1. PbCdTe2 [P3m1], at 0.5 GPa: DFT-PBE hole mass (harmonic mean over directions) 0.409 m_e